DFT-r2SCAN gives a Ga atom (with a share of the trapped electrons; neighbours O at 1.92, 1.95 and 1.96 Å; H at 2.03 Å; nearest metal Ga at 2.38 Å; 1.36 Å from the defect) at an O vacancy holding one H (charge -1; as H on metal; the missing O was bonded to 3 Ga; nearest metals Ga at 1.4 Å, Ga at 1.9 Å, Ga at 2.0 Å, Ga at 3.2 Å and Ga at 3.5 Å) in amorphous In-Ga oxide (In:Ga = 1:5) (remark: such values missed their lab check; a learned potential made the glass; metals trap two of the electrons, and in HSE06 such forms are almost never as stable as charge +1) a ⁷¹Ga quadrupolar coupling constant C_Q of -25.1 MHz and an electric field gradient asymmetry parameter of 0.22. r2SCAN+rVV10 gives antipolar orthorhombic (Pbca) HfO2 with Gd on 6.25% of the cation sites and compensating vacancies on 1.56% of the O sites (clamped to the polar phase's (001) plane at -3% biaxial strain, in its own lowest orientation, one quasi-random Hf30Gd2O63 cell) (remark: not checked against measurements) a total energy relative to the ferroelectric orthorhombic (Pca2_1) film of -85.1 meV per formula unit. PBE0-D3(BJ)/SMD//B3LYP-D4 predicts that Zn–Te bond oxidation in Zn(OH)(H2O)2-TeH (ZnTe cluster model) by aqueous Br2 (3 further explicit waters, etchant at 1 mol/L, multistep oxidation) (remark: this method missed its lab check; the metal has fewer neighbors than in many solids, so may react far more easily than its film; the metal may hold too few waters; ωB97M-V's barriers on metals are below measured ones) has a maximum Gibbs energy rise from the reactants or any minimum to a later transition state at 25 °C of 24.3 kJ/mol and a log10 k (Eyring, per bond, k in s⁻¹, 25 °C, 1 M etchant) of 8.5. PBEsol on r2SCAN geometries predicts that one impact of a neutral 25 eV O atom on Si3N4 (amorphous, rearranged, with NH2 and NH) (incident along the normal, on a line that passes 1.12 Å from N 4.2 Å below the top and 0.41 Å from Si 5.2 Å below the top, slab at 0 K) (remark: not checked against measurements; one trajectory, not a mean; a learned potential made the glass) has an irreversible energy change: relaxed slab with the O and all ejecta at rest, over the untouched slab and the free projectile of -2.46 eV. binary-encounter-Bethe (BEB) theory on G0W0 levels//ωB97X-D3(BJ) predicts that gaseous NHBr2 (name: dibromoamine) (remark: not checked against measurements) has a total cross section for ionization by electron impact at 70 eV of 10.7 Å², a total cross section for ionization by electron impact at 100 eV of 10.2 Å², a total cross section for ionization by electron impact at 200 eV of 7.74 Å², a total cross section for ionization by electron impact at 500 eV of 4.40 Å² and a total cross section for ionization by electron impact at 1000 eV of 2.63 Å². RPBE//rev-vdW-DF2 gives the reaction ZrCl4* + SiI3* → ZrCl3* + SiClI3* on Si-terminated ZrSi2(021) (axes c < a < b) (remark: this method puts whole depositions too far uphill) a ΔE_rxn (species adsorbed separately) of 0.76 eV. B3LYP-D4/C-PCM predicts that the third intermediate in the aqueous cleavage of the Si-N bond of SiF3-N(SiH3)2 (a cluster model of silicon nitride) by HF (2 further explicit waters, etchant at 1 mol/L, associative path; at this point: adduct) has a d(Si–N) for the bond to the leaving group of 2.003 Å, a Si–O distance to the incoming group of 1.871 Å and a ∠(new bond, bond to LG) of 86 deg. dielectric-dependent range-separated hybrid r2SCAN gives monolayer 1T-SnS2 (free-standing) containing CO_S (remark: such values missed their lab check) a donor level (+1/0) above E_v of 1.83 eV, a donor level (+1/0) below E_c of 1.75 eV, a (+1/0) transition level referenced to vacuum of -6.19 eV, an acceptor level (0/−1) above E_v of 3.09 eV, an acceptor level (0/−1) below E_c of 0.49 eV and a (0/-1) transition level referenced to vacuum of -4.93 eV.